* InB2N3 (No. 63): rev-vdW-DF2 atomic volume 10.4 Å³ per atom
* TaVS5 (No. 107): DFT (PBE) (remark: doubtful: it includes the strain energy of another functional's geometry) formation energy -0.52 eV per atom
* TaTi3Si4 (No. 47), +2% uniaxial strain along [001], other dimensions held: PET-OMat-S (machine-learned potential) strain energy 4.899 meV/atom, axial stress under uniaxial loading (tensile positive) 5.151 GPa
* SrPbZrTiO6 (No. 216), +2.4% biaxial strain in the (001) plane: PET-OMat-S+D3(BJ) (machine-learned potential) strain energy 15.36 meV/atom, mean in-plane stress (negative in compression) 7.391 GPa
* In2PAs (No. 115), +0.5% biaxial strain in the (001) plane: PBE+D3(BJ) strain energy 0.307 meV/atom, mean in-plane stress (negative in compression) 0.385 GPa
* Zn4Te3S (P-43m), -2.4% biaxial strain in the (001) plane: rSCAN electron band mass 0.26 m_0
* TaOS (No. 65): DFT (PBE) atomic volume 15.6 Å³ per atom
* SrCaNb2O6 (No. 123): MACE-MPA-0 (machine-learned potential) atomic volume 13.4 Å³ per atom
* Li2HfWO6 (No. 146), -1.5% uniaxial strain along [0001]: HSE06@PBE calculated minimum vertical band gap 4.992 eV
* ScAlN2 (No. 166): hybrid DFT (HSE06) calculated bandgap energy 1.93 eV
* CuAu-ordered GaAlN2, +2% biaxial strain in the (001) plane: DFT (PBE) lowest ω_opt(Γ) (< 0 if imaginary) 254.9 cm^-1
* Hg2SSe (No. 8), +2.4% biaxial strain in the (010) plane, other dimensions held: PBE+D3(BJ) calculated bandgap energy 0.00 eV
* Sn4ZnTe5 (No. 139): PET-OMAD-S (machine-learned potential) c44 9.94 GPa, Poisson's ratio from the Hill-averaged bulk and shear moduli 0.298, isotropic aggregate VP 3.298 km/s, speed of sound (shear waves, polycrystal) 1.768 km/s, θD from elastic constants 190.6 K
* Ti2MoRu (No. 123): MACE-MPA-0 (machine-learned potential) (remark: without LO-TO splitting) top zone-centre optical mode 279 cm^-1
* NiPd (No. 166): DFT (r2SCAN) near-Fermi-level density of states (DOS, window half-width ≈ 0.2 eV) 0.544 states/eV per atom, mean Fermi velocity ⟨vF⟩ 5.070 10⁵ m/s, maximum local spin moment 1.037 μB
* TaNiGa2 (No. 139), on the lattice of TaNiAl2: DFT (PBEsol) nearest-neighbor distance averaged over all atoms 2.722 angstrom, average distance from the Ga site to its 12 nearest neighbors 2.735 angstrom